According to optB88-vdW//rev-vdW-DF2, the formation of TiCpCl2* + AlCl3* from TiCpCl3* + AlCl2* on the Al-terminated Al3Ti(110) slab (remark: this method puts whole depositions too far uphill) has a reaction energy (each species adsorbed separately) of -0.97 eV. At the HSE06 level, interstitial C (C(i)) in baddeleyite-type hafnium(IV) oxide (charge +3, spin 1/2, about C1 symmetry, nucleus: O with 1 C at 1.36 Å and 3 Hf at 2.19 to 2.33 Å, 1.36 Å from the atom with the most spin) (remark: this charge is never the stable one) shows a principal ¹⁷O hyperfine value (smallest in size) of -16.5 MHz, a principal ¹⁷O hyperfine value (middle in size) of -17.7 MHz, a principal ¹⁷O hyperfine value (largest in size) of -72.4 MHz and a core-polarization part of the isotropic ¹⁷O hyperfine coupling of 13.1 MHz. According to r²SCAN+rVV10, polar orthorhombic (Pca21) Hf0.5Zr0.5O2 with Ga on 6.25% of the cation sites and Ta on 6.25% of the cation sites (stress-free, one quasi-random Hf14Zr14Ga2Ta2O64 cell) has an effective coordination number of Ta of 6.5, a mean bond length of Ta of 2.037 Å, an effective coordination number of O of 3.3 and a mean bond length of O of 2.118 Å. According to r²SCAN+rVV10//rev-vdW-DF2, Rh(111): cyclo[CCHCH2CHCHCHCH2CH]* → cyclo[CCCH2CHCHCHCH2CH]* + H* (remark: not checked against measurements; the slab's lower magnetic state isn't used) has a reaction energy (each species adsorbed separately) of -0.14 eV. According to r²SCAN+rVV10, gadolinium and niobium co-doped ZrO2, antipolar orthorhombic phase (Pbca), at 12.5% and 12.5% of cation sites, respectively (zero stress, one Zr24Gd4Nb4O64 special quasirandom structure (SQS)) (remark: not checked against measurements) has an energy relative to the polar Pca21 phase of -8.9 meV per formula unit. According to rev-vdW-DF2 with spin-orbit coupling, a stack of MoSe2, MoSe2 and WSe2 (bottom to top) in AbA BcB CaC stacking (site order bottom to top, uppercase = anion, coherently strained layers) (remark: not checked against measurements) has a share of the conduction band minimum on layer 2 from the bottom of 46 % and a share of the conduction band minimum on layer 3 from the bottom of 9 %. At the transition-state theory on r²SCAN+rVV10 level, the reaction Mo(cht)(CO)3 → Mo(cht)(CO)2* + CO* (Mo(cht)(CO)3 = tricarbonyl(cycloheptatriene)molybdenum) at a full inhibitor layer of aniline (bound by aniline → C6H6N* + ½ H2; 2.6 per nm²) on clean (110) facet of Mo (supercell area 1.54 nm², p_gas = 10 Pa) (remark: not checked against measurements; a higher saddle may lie on the way; from a constrained structure, not a true saddle; with estimated vibrations) shows a log10 of the net rate per site in s⁻¹, ignoring competing reactions (150 °C) of -17.3, a log10 of the net rate per site in s⁻¹, ignoring competing reactions (250 °C) of -14.9 and a log10 of the net rate per site in s⁻¹, ignoring competing reactions (350 °C) of -13.4. According to PBEsol ΔSCF on r²SCAN+rVV10 geometries, an O atom (in C6H20GeHfN3O3; bonded to Ge and Hf; accepting an H bond from O) of the adsorbed product of the step Ge-O-H* + Hf(NMe2)4 → Ge-O-Hf(NMe2)3* + HNMe2 (earlier: GeCl4 binds at O-H and loses Cl as HCl, then H2O replaces the grafted group's Cl with OH, releasing HCl (three times)) on (101) face of alpha-cristobalite SiO2 carrying 4.9 hydroxyls per square nanometre as single silanols (coverage 0.61 × 10¹⁴ cm⁻²) (remark: its lab check passed, but had no case like this; the product may have lower forms) has a core-level O 1s binding energy (from the vacuum level of the adsorbate-free surface, calibrated to one measured line) of 536.38 eV and a core-level O 1s binding-energy shift (relative to the substrate's own line) of -1.56 eV. According to r²SCAN-D4//ωB97X-D3(BJ), dissociative electron capture by gaseous ZrF3(NH2) to form the ZrF3⁻ anion and neutral NH2 (remark: not checked against measurements) has a thermochemical threshold energy at 0 K of 3.37 eV. According to transition-state theory on optB88-vdW//r²SCAN+rVV10, tetrakis(dimethylamido)hafnium adsorbed on a full inhibitor layer of thiophene (bound by thiophene → C4H4S*; 2.7 per nm²) on clean (110) facet of W (supercell area 1.48 nm², p_gas = 10 Pa) (remark: not checked against measurements; with estimated vibrations) has a log10 of the equilibrium fractional coverage by the intact molecule, ignoring reactions (250 °C) of -5.2. At the RPBE ΔSCF on r²SCAN+rVV10 geometries level, a C atom (bonded to 3 H and N; one of 4 alike) of intact adsorbed SiH2(NMe2)2 on pristine (010) facet of Pnma NiSi (smallest lattice constant b) (coverage 0.89 × 10¹⁴ cm⁻²) (remark: not checked against measurements; the thin slab distorts; the surface is metastable, as it has a lower form; the hole is probably overscreened in this small cell; a charge-transfer final state, so the main line may lie higher) shows a core-level C 1s binding-energy shift (relative to C bonded to 3 H and N in gaseous SiH2(NMe2)2, after adding the adsorbate-free surface's work function) of -0.12 eV. At the r2SCAN level, a Ga atom (bonded to 5 O at 1.86 to 2.21 Å) in amorphous In-Ga-Zn-O (In:Ga:Zn = 1:3:2) (defect-free quenched configuration #3) (remark: such values missed their lab check; a learned potential made the glass) shows a quadrupole coupling C_Q of ⁷¹Ga of 13.7 MHz and a field-gradient asymmetry η of 0.86.